DFT results

formula  symmetry  case  theory  remark  result
C(C)CCHCHCHCH ring adsorbed on Ru(10-15)  -  -  rev-vdW-DF2  -  shortest C-Ru distance (adsorbate C, surface Ru) 1.98 angstrom; largest C-C bond length inside the adsorbate 1.48 angstrom
gas-phase reaction NbF4(NHtBu) → NbF4 + NHtBu  -  -  CCSD(T)//PBE0-D3(BJ)  not checked against measurements  reaction enthalpy for bond cleavage at 298 K 333.4 kJ mol⁻¹
(Al, Nb)-codoped t-HfO2 (P42/nmc) with dopants on 6.25% and 6.25% of cation sites, respectively  -  clamped to the polar phase's (001) plane at 0% biaxial strain, in its own lowest orientation, one quasi-random Hf28Al2Nb2O64 cell  r2SCAN+rVV10  the tetragonal cell is distorted, and is tetragonal only on average  effective coordination number of Al 4.0; average bond length of Al 1.796 angstrom; effective coordination number of Hf 6.3; average bond length of Hf 2.111 angstrom; effective coordination number of Nb 6.0; average bond length of Nb 2.017 angstrom
damiaoite (PtIn2)  -  -  r2SCAN + SOC  not checked against measurements  electron-phonon coupling strength λ 0.341; λtr 0.316; logarithmic average phonon frequency ω_log 10.4 meV
entrance-channel complex of the gas-phase Ru(C6H6) + SiH2Cl2 → Ru(SiH2Cl)(C6H6)Cl oxidative addition  -  triplet  ωB97X-V  -  interatomic distance R(Si-Cl) for the bond cleaved during the reaction 2.04 angstrom; Mayer bond order (MBO) of the Si–Cl bond cleaved during the reaction 1.18; distance between the Ru and Si atoms that become bonded in the reaction 5.66 angstrom; MBO of the Ru–Si bond that forms in the reaction 0.00; distance between the Ru and Cl atoms that become bonded in the reaction 5.23 angstrom; MBO of the Ru–Cl bond that forms in the reaction 0.00
one layer of pseudomorphic Ru on Ta(110)  -  -  r2SCAN+rVV10  the slab's magnetism may be an artefact; the clean slab's structure differs between functionals; the added element's arrangement is assumed  work function φ 4.4 eV
α-quartz SiO2  P3_221  Zn-for-Si substitution (Zn_Si)  r2SCAN with HSE06 band edges  a further charge may be stable  most positive stable charge 0.00 e; q_min (lowest stable charge state) -2 e
bare (010) surface of NiSi (space group Pnma, b < a and b < c)  -  surface Si atom (bonded to 4 Ni, and to C of the adsorbate; level with the adsorbate-free surface's top heavy atom) beside reacted CF3 (split into CF2 (on Si) and F (on Si)), coverage 0.89 per nm²  r2SCAN on r2SCAN+rVV10 geometries  the thin slab distorts; the surface is metastable, as it has a lower form; other products may be lower  Bader charge on Si in the ground state 0.91 e; atoms-in-molecules (AIM) charge on Si with the core vacancy present and its charge counted 0.01 e
baddeleyite-type HfO2  -  Si-vacancy pair (Si_Hf–V_O), charge -2, on the O site with 3 Hf at 2.04 to 2.14 Å, atom: O with 1 Si at 1.76 Å and 2 Hf at 2.05 to 2.17 Å, 1.8 Å from the defect  PBEsol ΔSCF on r2SCAN geometries  such values missed their lab check  oxygen 1s core-electron binding energy minus its value at the same site in the defect-free lattice -0.21 eV; O 1s core-level shift with respect to the site-averaged pristine bulk value -0.44 eV
theta-Al2O3  -  H-H pair (H_i–H_i), charge 0, Cs symmetry, local vibrational mode: the 3rd highest of 5, a rattling of H2 mixed with its rotation, which is far from harmonic  r2SCAN  -  KE(H)/KE(mode) for one of the defect's two H atoms 0.93
amorphous In-Ga-Zn oxide (In:Ga:Zn = 1:3:6)  -  O atom (neighbours Ga at 1.86 Å (which has 4 O), Zn at 1.95 Å (4 O), Zn at 2.00 Å (3 O), Zn at 2.24 Å (4 O); 2.69 Å from the defect) at an O vacancy (charge 0; the missing O was bonded to 4 Zn; nearest metals Zn at 1.6 Å, Zn at 1.7 Å, Zn at 1.8 Å, Zn at 1.9 Å and Zn at 2.7 Å), 1 eV broadening, energy scale calibrated to ZnO's measured peak  LAK with a full core hole on r2SCAN geometries  such values missed their lab check; a learned potential made the glass  O K-edge absorption onset at a cross section of 0.25 Mb 532.07 eV; intensity-weighted mean energy of the O K-edge absorption (528–548 eV) 538.47 eV; O K-edge NEXAFS peak position (1st of 3) 534.7 eV; hν at the 2nd of 3 O K-edge absorption maxima 538.0 eV; energy of the 3rd of 3 peaks in the O K-edge XAS spectrum 542.6 eV
4H-SiC  P6_3mc  C-N pair (C_i–N_i), 4H polytype, charge -1, C1 symmetry, local vibrational mode: the 4th highest of 7  r2SCAN  may lie within the host's longitudinal optical band  harmonic vibrational wavenumber 998 cm⁻¹; harmonic LVM frequency (defect carbon as ¹³C instead of ¹²C) 993 cm⁻¹; harmonic wavenumber (¹³C in place of ¹²C at a nearby C) 986 cm-1